Simulation summary

We ran r2SCAN on the delafossite CuScO2 (01-12) surface in R-3m, rhombohedral and found that its semilocal IP is 4.84 eV and its depth of the conduction band minimum below the vacuum level in semilocal DFT is 2.35 eV.